Calculations on the reaction Al-O + NH3 → Al-NH2 + H-O of one molecule with one Al-O bond in amorphous Al3O3N (at one 1.78 Å bond picked for a low transition state and for a low product, with the attacked Al bonded to 4 O and 1 N, and the leaving O to 3 Al at angles of 131° and 134° to the bond) with PBE0-D3(BJ) on r²SCAN+rVV10 geometries (remark: a learned potential made the glass; the attacked bond doesn't fully break) yield a computed zone-center band gap of the transition-state supercell of 5.63 eV and a computed Γ-point electronic gap of the cell in the reaction's final state of 5.51 eV.
Calculations on the reaction Si-Si + H2 → Si-H + H-Si of one molecule with one Si-Si bond in amorphous SiOₓ with x = 1.75 (modelled as Si40O70) (at one 2.33 Å bond picked for a low transition state and as typical, with the attacked Si bonded to 3 O and 1 Si, and the leaving Si to 2 O and 2 Si at angles of 103°, 113° and 114° to the bond) with PBE0-D3(BJ) on r²SCAN+rVV10 geometries (remark: the glass is a bond-switching model) yield a computed band gap Eg at Γ of the pristine host (no molecule present) of 6.37 eV, a computed Eg(Γ) of the cell in the reactant complex of 6.37 eV, a computed zone-center band gap of the transition-state supercell of 6.08 eV and a computed Γ-point electronic gap of the cell in the reaction's final state of 7.34 eV.
With PBE0-D3(BJ) on r²SCAN+rVV10 geometries, we obtain for the reaction La-O + NH3 → La-NH2 + H-O of one molecule with one La-O bond in amorphous La₂O₃ network (at one 2.55 Å bond chosen for a low-lying TS, where the attacked La has 6 O neighbors and the leaving O has 4 La, at 89°, 94° and 122° to the bond) (remark: a learned potential made the glass) a computed band gap Eg at Γ of the pristine host (no molecule present) of 5.65 eV and a computed Eg(Γ) of the cell in the reactant complex of 5.61 eV.
With PBE0-D3(BJ) on r²SCAN+rVV10 geometries, we obtain for the reaction B-N + HBr → B-Br + H-N of one molecule with one B-N bond in a-SiBCN containing 8 at.% H (Si₂₈B₂₄N₅₄C₈H₁₀ cell) (representative site, bond length 1.44 Å, first shell of attacked B: 2 N + 1 C, first shell of leaving N: 2 B + 1 Si at 98° and 129° to the bond) (remark: the glass is a bond-switching model; this glass's gap and easiest reactions may be those of defects; the attacked bond doesn't fully break) a computed zone-center band gap of the transition-state supercell of 4.37 eV and a computed Γ-point electronic gap of the cell in the reaction's final state of 4.23 eV.
With PBE0-D3(BJ) on r²SCAN+rVV10 geometries, we obtain for the reaction Si-O + CH3OH → Si-OCH3 + H-O of one molecule with one Si-O bond in organosilicate glass (SiCOH) with CH2 as a quarter of its bridges (modelled as Si32C16O48H32) (at one 1.62 Å bond picked as typical, with the attacked Si bonded to 3 O and 1 C, and the leaving O to 2 Si at an angle of 133° to the bond) (remark: the glass is a bond-switching model; the highest of 2 saddles) a computed zone-center band gap of the transition-state supercell of 7.29 eV.
With PBE0-D3(BJ) on r²SCAN+rVV10 geometries, we obtain for the reaction Si-O + H2 → Si-H + H-O of one molecule with one Si-O bond in a-SiO₂ with a low mass density (site selected as typical, Si–O distance 1.62 Å, first shell of 4 O for the attacked Si and 2 Si for the leaving O, Si–O–Si = 129°) (remark: the glass is a bond-switching model) a computed band gap Eg at Γ of the pristine host (no molecule present) of 8.21 eV, a computed Eg(Γ) of the cell in the reactant complex of 8.26 eV, a computed zone-center band gap of the transition-state supercell of 7.30 eV and a computed Γ-point electronic gap of the cell in the reaction's final state of 8.07 eV.
With PBE0-D3(BJ) on r²SCAN+rVV10 geometries, we obtain for the reaction Si-Si + HCl → Si-Cl + H-Si of one molecule with one Si-Si bond in Si-rich hydrogenated amorphous silicon nitride (a-SiN:H, 13 at.% H, Si₅₂N₅₆H₁₆ supercell) (one 2.43 Å site chosen for a low transition-state energy, attacked Si having 3 N and 1 Si nearest neighbours, leaving Si having 1 H, 2 N and 1 Si, at angles of 106°, 110° and 117° to the bond) (remark: the glass is a bond-switching model; the attacked bond doesn't fully break) a computed Γ-point electronic gap of the cell in the reaction's final state of 4.21 eV.
Calculations on the reaction In-O + HF → In-F + H-O of one molecule with one In-O bond in amorphous InGaZnO₄ network (a single bond of length 2.2 Å selected for low TS energy, target In bound to 5 O, departing O bound to 2 Zn plus 2 In at 103°, 104° and 105° from the bond) with PBE0-D3(BJ) on r²SCAN+rVV10 geometries (remark: a learned potential made the glass) yield a computed band gap Eg at Γ of the pristine host (no molecule present) of 3.24 eV.
With PBE0-D3(BJ) on r²SCAN+rVV10 geometries, we obtain for the reaction Se-Se + H2 → Se-H + H-Se of one molecule with one Se-Se bond in amorphous As₂Se₃ network (typical single bond, r = 2.36 Å, attacked Se (1 Se, 1 As), leaving Se (1 Se, 1 As, 97° to the bond)) (remark: a learned potential made the glass) a computed band gap Eg at Γ of the pristine host (no molecule present) of 2.72 eV, a computed Eg(Γ) of the cell in the reactant complex of 2.70 eV, a computed zone-center band gap of the transition-state supercell of 2.42 eV and a computed Γ-point electronic gap of the cell in the reaction's final state of 2.66 eV.
With PBE0-D3(BJ) on r²SCAN+rVV10 geometries, we obtain for the reaction Te-O + HF → Te-F + H-O of one molecule with one Te-O bond in amorphous TeO₂ network (at one 1.84 Å bond picked for a low transition state and for a low product, with the attacked Te bonded to 3 O, and the leaving O to 1 Te) (remark: a learned potential made the glass; the molecule splits at another bond first; the attacked bond doesn't fully break) a computed Γ-point electronic gap of the cell in the reaction's final state of 4.60 eV.
Calculations on the reaction Y-O + NH3 → Y-NH2 + H-O of one molecule with one Y-O bond in amorphous Y₂Si₂O₇ network (d(Y–O) = 2.26 Å, site selected for a low-lying TS and product, Y attacked (8 O neighbours), O leaving (1 Si + 2 Y, at 98° and 141° to the bond)) with r²SCAN+rVV10 (remark: a learned potential made the glass; the attacked bond doesn't fully break) yield a computed zone-center band gap of the transition-state supercell of 4.34 eV and a computed Γ-point electronic gap of the cell in the reaction's final state of 4.04 eV.
Calculations on the reaction Al-O + H2S → Al-SH + H-O of one molecule with one Al-O bond in amorphous LaAlO₃ network (single site picked for low TS energy, d(Al–O) = 1.73 Å, attacked Al coordination 4 O, leaving O coordination 2 Al + 1 La, angles to the bond at that O = 114°, 138°) with PBE0-D3(BJ) on r²SCAN+rVV10 geometries (remark: a learned potential made the glass; the attacked bond doesn't fully break) yield a computed zone-center band gap of the transition-state supercell of 6.05 eV and a computed Γ-point electronic gap of the cell in the reaction's final state of 5.71 eV.
With PBE0-D3(BJ) on r²SCAN+rVV10 geometries, we obtain for the reaction Si-Si + HCl → Si-Cl + H-Si of one molecule with one Si-Si bond in H₁₂Si₁₀₈ model of a-Si:H with 10% H (at one representative 2.37 Å bond, attacked Si coordinated to 4 Si, leaving Si coordinated to 4 Si at 90°, 96° and 116° to that bond) (remark: a learned potential made the glass; the molecule splits at another bond first) a computed Γ-point electronic gap of the cell in the reaction's final state of 2.25 eV.
Calculations on the reaction Si-O + NH3 → Si-NH2 + H-O of one molecule with one Si-O bond in amorphous La2Si2O7 (at one 1.71 Å bond picked as typical, with the attacked Si bonded to 4 O, and the leaving O to 2 Si and 1 La at angles of 88° and 127° to the bond) with PBE0-D3(BJ) on r²SCAN+rVV10 geometries (remark: a learned potential made the glass) yield a computed band gap Eg at Γ of the pristine host (no molecule present) of 6.68 eV, a computed Eg(Γ) of the cell in the reactant complex of 6.80 eV and a computed Γ-point electronic gap of the cell in the reaction's final state of 6.75 eV.
With PBE0-D3(BJ) on r²SCAN+rVV10 geometries, we obtain for the reaction Ge-Se + H2O → Ge-OH + H-Se of one molecule with one Ge-Se bond in amorphous GeSe₂ network (for one 2.41 Å Ge–Se bond chosen for its low-energy transition state, attacked Ge coordinated by 4 Se, leaving Se by 2 Ge, Ge–Se–Ge angle 108°) (remark: a learned potential made the glass) a computed band gap Eg at Γ of the pristine host (no molecule present) of 2.25 eV, a computed Eg(Γ) of the cell in the reactant complex of 2.24 eV and a computed Γ-point electronic gap of the cell in the reaction's final state of 2.25 eV.
With PBE0-D3(BJ) on r²SCAN+rVV10 geometries, we obtain for the reaction Si-O + HF → Si-F + H-O of one molecule with one Si-O bond in amorphous Na2Si2O5 (at one 1.58 Å bond picked for a low product, with the attacked Si bonded to 4 O, and the leaving O to 1 Si and 3 Na at angles of 98°, 104° and 114° to the bond) (remark: a learned potential made the glass) a computed band gap Eg at Γ of the pristine host (no molecule present) of 6.20 eV.
Calculations on the reaction Ta-N + HCl → Ta-Cl + H-N of one molecule with one Ta-N bond in amorphous Ta₃N₅ network (attack on the Ta of an TaN5 unit at one 2 Å bond chosen for a low saddle point, leaving N shared by 3 Ta at 113° and 137° to that bond) with PBE0-D3(BJ) on r²SCAN+rVV10 geometries (remark: a learned potential made the glass) yield a computed band gap Eg at Γ of the pristine host (no molecule present) of 3.08 eV.
Calculations on the reaction Mg-O + HF → Mg-F + H-O of one molecule with one Mg-O bond in amorphous CaMgSi₂O₆ network (for a single typical 1.97 Å bond, target Mg 4-fold coordinated by O, leaving O attached to 1 Si and 2 Mg at 112° and 125° to the bond) with PBE0-D3(BJ) on r²SCAN+rVV10 geometries (remark: a learned potential made the glass) yield a computed band gap Eg at Γ of the pristine host (no molecule present) of 6.39 eV.
Calculations on the reaction Si-Si + CH3OH → Si-OCH3 + H-Si of one molecule with one Si-Si bond in a-SiC:H with 42 at.% H (modeled as Si₄₀C₄₄H₆₀) (one 2.4 Å Si–Si bond selected for low transition-state and low product energies, attacked Si with 3 C and 1 Si neighbours, leaving Si with 3 C and 1 Si neighbours at 96°, 101° and 118° to the bond) with PBE0-D3(BJ) on r²SCAN+rVV10 geometries (remark: the glass is a bond-switching model) yield a computed band gap Eg at Γ of the pristine host (no molecule present) of 4.32 eV, a computed Eg(Γ) of the cell in the reactant complex of 4.32 eV, a computed zone-center band gap of the transition-state supercell of 4.36 eV and a computed Γ-point electronic gap of the cell in the reaction's final state of 4.32 eV.
With PBE0-D3(BJ) on r²SCAN+rVV10 geometries, we obtain for the reaction Si-O + HCl → Si-Cl + H-O of one molecule with one Si-O bond in amorphous Hf₂Si₂O₅N₂ network (attack at the Si of one SiO3N1 unit, 1.61 Å bond picked for low saddle-point energy, leaving O shared by 2 Si with a bridging angle of 176°) (remark: a learned potential made the glass; the attacked bond doesn't fully break) a computed Γ-point electronic gap of the cell in the reaction's final state of 5.00 eV.
With r²SCAN+rVV10, we obtain for the reaction Si-O + CH3OH → Si-OCH3 + H-O of one molecule with one Si-O bond in OSG (SiCOH) with one methyl group per Si atom (modeled as Si₂₂C₂₂O₃₃H₆₆) (one bond chosen for product stability, 1.63 Å long, coordination 4 O at the attacked Si and 2 Si at the leaving O, angle at that O 128°) (remark: the glass is a bond-switching model) a computed band gap Eg at Γ of the pristine host (no molecule present) of 5.89 eV, a computed Eg(Γ) of the cell in the reactant complex of 5.14 eV, a computed zone-center band gap of the transition-state supercell of 5.92 eV and a computed Γ-point electronic gap of the cell in the reaction's final state of 5.93 eV.
With PBE0-D3(BJ) on r²SCAN+rVV10 geometries, we obtain for the reaction Al-O + HF → Al-F + H-O of one molecule with one Al-O bond in amorphous MgAl₂O₄ network (one typical site, d(Al–O) = 1.73 Å, ∠Al–O–X = 118°, 127° and 130° to this bond, attacked Al coordination 4 O, leaving O coordination 2 Al + 2 Mg) (remark: a learned potential made the glass; the molecule falls apart with no barrier; the attacked bond doesn't fully break) a computed Γ-point electronic gap of the cell in the reaction's final state of 6.03 eV.